{"compound": "Bi2S6O21", "space_group": "P-1", "system": "holes", "method": "HSE06 with spin–orbit coupling", "remark": "The holes are so heavy that they may hop rather than move in bands, which the calculation assumes", "Seebeck coefficient at 600 K (doping 1e+18 per cm³) [μV/K]": 765, "Seebeck coefficient at 600 K (doping 1e+19 per cm³) [μV/K]": 567, "Seebeck coefficient at 600 K (doping 1e+20 per cm³) [μV/K]": 369, "Seebeck coefficient at 600 K (doping 1e+21 per cm³) [μV/K]": 183}
{"compound": "CaTi2O4-type MgAl2O4", "system": "holes", "method": "r2SCAN with spin–orbit coupling", "Seebeck coefficient at 600 K (doping 1e+18 per cm³) [μV/K]": 780, "Seebeck coefficient at 600 K (doping 1e+19 per cm³) [μV/K]": 582, "Seebeck coefficient at 600 K (doping 1e+20 per cm³) [μV/K]": 385, "Seebeck coefficient at 600 K (doping 1e+21 per cm³) [μV/K]": 199}
{"compound": "Ca2ScGaS5", "space_group": "Cmc21", "system": "holes", "method": "r2SCAN with spin–orbit coupling", "Seebeck coefficient at 600 K (doping 1e+18 per cm³) [μV/K]": 663, "Seebeck coefficient at 600 K (doping 1e+19 per cm³) [μV/K]": 465, "Seebeck coefficient at 600 K (doping 1e+20 per cm³) [μV/K]": 276, "Seebeck coefficient at 600 K (doping 1e+21 per cm³) [μV/K]": 117}
{"compound": "YBiO4", "space_group": "P2_1/c", "system": "n-type conduction", "method": "r2SCAN with spin–orbit coupling", "Seebeck coefficient at 600 K (doping 1e+18 per cm³) [μV/K]": -485, "Seebeck coefficient at 600 K (doping 1e+19 per cm³) [μV/K]": -290, "Seebeck coefficient at 600 K (doping 1e+20 per cm³) [μV/K]": -122, "Seebeck coefficient at 600 K (doping 1e+21 per cm³) [μV/K]": -42}
{"compound": "LaF3", "space_group": "Pmmn", "system": "holes", "method": "HSE06 with spin–orbit coupling", "Seebeck coefficient at 600 K (doping 1e+18 per cm³) [μV/K]": 801, "Seebeck coefficient at 600 K (doping 1e+19 per cm³) [μV/K]": 603, "Seebeck coefficient at 600 K (doping 1e+20 per cm³) [μV/K]": 406, "Seebeck coefficient at 600 K (doping 1e+21 per cm³) [μV/K]": 221}
{"compound": "K2Zr(BO3)2", "space_group": "R-3m", "system": "holes", "method": "r2SCAN with spin–orbit coupling", "Seebeck coefficient at 600 K (doping 1e+18 per cm³) [μV/K]": 693, "Seebeck coefficient at 600 K (doping 1e+19 per cm³) [μV/K]": 494, "Seebeck coefficient at 600 K (doping 1e+20 per cm³) [μV/K]": 297, "Seebeck coefficient at 600 K (doping 1e+21 per cm³) [μV/K]": 108}
{"compound": "Si2Te3S", "space_group": "Cm", "system": "n-type conduction", "method": "HSE06 with spin–orbit coupling", "Seebeck coefficient at 600 K (doping 1e+18 per cm³) [μV/K]": -506, "Seebeck coefficient at 600 K (doping 1e+19 per cm³) [μV/K]": -310, "Seebeck coefficient at 600 K (doping 1e+20 per cm³) [μV/K]": -135}
{"compound": "AgIn5Se8", "space_group": "P-42m", "system": "holes", "method": "HSE06 with spin–orbit coupling", "Seebeck coefficient at 600 K (doping 1e+18 per cm³) [μV/K]": 740, "Seebeck coefficient at 600 K (doping 1e+19 per cm³) [μV/K]": 541, "Seebeck coefficient at 600 K (doping 1e+20 per cm³) [μV/K]": 342, "Seebeck coefficient at 600 K (doping 1e+21 per cm³) [μV/K]": 138}
{"compound": "TbMoO4Cl", "space_group": "C2/m", "system": "n-type conduction", "method": "HSE06", "Seebeck coefficient at 600 K (doping 1e+18 per cm³) [μV/K]": -623, "Seebeck coefficient at 600 K (doping 1e+19 per cm³) [μV/K]": -425, "Seebeck coefficient at 600 K (doping 1e+20 per cm³) [μV/K]": -232, "Seebeck coefficient at 600 K (doping 1e+21 per cm³) [μV/K]": -76}
{"compound": "Ag3PTe4", "space_group": "Pmn2_1", "system": "n-type conduction", "method": "HSE06 with spin–orbit coupling", "Seebeck coefficient at 600 K (doping 1e+18 per cm³) [μV/K]": -504, "Seebeck coefficient at 600 K (doping 1e+19 per cm³) [μV/K]": -339, "Seebeck coefficient at 600 K (doping 1e+20 per cm³) [μV/K]": -192, "Seebeck coefficient at 600 K (doping 1e+21 per cm³) [μV/K]": -71}
{"compound": "Ag6Mo2O7ClF3", "space_group": "P3m1", "system": "holes", "method": "HSE06 with spin–orbit coupling", "Seebeck coefficient at 600 K (doping 1e+18 per cm³) [μV/K]": 717, "Seebeck coefficient at 600 K (doping 1e+19 per cm³) [μV/K]": 518, "Seebeck coefficient at 600 K (doping 1e+20 per cm³) [μV/K]": 321, "Seebeck coefficient at 600 K (doping 1e+21 per cm³) [μV/K]": 128}
{"compound": "PaCl5", "space_group": "C2/c", "system": "electrons", "method": "r2SCAN with spin–orbit coupling", "remark": "The electrons are so heavy that they may hop rather than move in bands, which the calculation assumes", "Seebeck coefficient at 600 K (doping 1e+18 per cm³) [μV/K]": -798, "Seebeck coefficient at 600 K (doping 1e+19 per cm³) [μV/K]": -599, "Seebeck coefficient at 600 K (doping 1e+20 per cm³) [μV/K]": -400, "Seebeck coefficient at 600 K (doping 1e+21 per cm³) [μV/K]": -196}